Calculated properties

According to rev-vdW-DF2, the reaction O2* → 2 O* on Ru(0001) precovered with 9.8 CO per nm² (1.02 nm² cell) has a length of the breaking O-O bond at the TS of 1.63 angstrom, a ν‡ (magnitude of the imaginary frequency, fixed slab) of 463 cm-1, a net charge on the adsorbate at the saddle point (Bader partitioning) of -0.93 e and a ΔZPE‡ (forward) of -0.03 eV.

According to HSE06, Ti on Hf's site next to interstitial O in monoclinic HfO2 [P21/c] (charge +1, spin 1/2, about C1 symmetry, nucleus: O with 1 O at 1.36 Å, 1 Ti at 2.10 Å and 2 Hf at 2.35 to 2.37 Å, 1.36 Å from the atom with the most spin) has a ¹⁷O isotropic hyperfine coupling constant of -23.6 MHz, an anisotropic ¹⁷O hyperfine coupling constant b (A∥ = a + 2b) of -39.2 MHz, a ¹⁷O quadrupole coupling constant of -15.1 MHz, a quadrupolar asymmetry parameter η$_{Q}$ of 0.27, a net spin within the atom's Voronoi cell of 0.199 electrons and a net s-electron spin within the atom's projector augmented-wave sphere of 0.004 electrons.

According to LC-ωPBE-D3(BJ)/SMD//B3LYP-D4, Sn–O bond cleavage by H$_{3}$PO$_{4}$ in the tin silicate cluster model SnF$_{3}$-OSi(OH)$_{3}$ in aqueous solution (3 extra explicit H2O, [etchant] = 1 M, incoming ligand coordinates to the metal first) (remark: this method missed its lab check; the change with temperature is unreliable; the metal has fewer neighbors than in many solids, so may react far more easily than its film; the metal may hold too few waters; ωB97M-V's barriers on metals are below measured ones; forms with a further bridge, which can be much lower, were left out) has a common logarithm of the transition-state theory (TST) rate per bond per second in 1 molar etchant at 80 °C of 3.1 and a common logarithm of the transition-state theory (TST) rate per bond per second in 1 molar etchant at 160 °C of 4.8.

According to DD-RSH-CAM, the point defect K$_{In}$ in InAlP$_{2}$ [P$\bar{4}$m2] (remark: a further charge may be stable) has a lowest stable charge state q of -2 e.

According to r2SCAN, a complex of one oxygen vacancy and 2 fluorine atoms near the interface of amorphous SiO$_{2}$ with the β-Ga$_{2}$O$_{3}$($\bar{2}$01) substrate (1.0 Å into β-Ga$_{2}$O$_{3}$ from interface 1) (remark: one site in one model; not checked against measurements) has a binding energy (positive if bound) relative to 2 separate atoms of interstitial F 5.7 Å into the amorphous SiO2 (Fermi level at the VBM of β-Ga2O3) of 0.39 eV, a binding energy (positive if bound) relative to 2 separate atoms of interstitial F 5.7 Å into the amorphous SiO2 (Fermi level at mid-gap of β-Ga2O3) of 1.55 eV and a binding energy (positive if bound) relative to 2 separate atoms of interstitial F 5.7 Å into the amorphous SiO2 (Fermi level at the CBM of β-Ga2O3) of 1.08 eV.

According to HISS, Tc on Al's site in wurtzite AlN [P63mc] (net spin 1 μB at charge +1 and 0 μB at charge 0) has a mass-weighted atomic displacement between the relaxed +1 and 0 charge states of 1.24 amu^½ Å and a maximum ionic displacement between the +1 and 0 charge states of 0.10 angstrom.

At the DD-PBE0 level, oxygen interstitial (O_i) in a-In-Ga-Zn-O with In:Ga:Zn = 1:1:2 (where the defect of charge 0 is a peroxide species, first O coordinated to Ga at 1.93 Å and Zn at 2.04 Å, second to Ga at 1.89 Å and Zn at 1.97 Å, E$_{F}$ at the bottom of the conduction band, with respect to 1/2 O$_{2}$) (remark: a learned potential made the glass; not checked against measurements, and a related check on crystals missed; a single hole may be bound too weakly; one site in one model) shows a formation energy in charge state -1 of -0.47 eV.

According to r2SCAN, B substituting for Ga at the Ga core of a 90° Shockley partial in GaAs [F$\bar{4}$3m] (Burgers vector 1/6⟨112⟩, line along ⟨110⟩, glide plane (111), core structure: glide set, with the double-period reconstruction, one defect per 16.0 Å of line) has a B nearest-neighbour distance at the dislocation core (q = 0) of 2.11 angstrom, a q_Löwdin(B) at the dislocation core, defect charge q = 0 of -0.40 e, a separation between the most favourable binding site and the centre of the dislocation core in charge state 0 of 4.4 angstrom and an excess Voronoi volume, in the undecorated dislocation core, of the lowest-energy site for defect charge 0 of -5.1 %.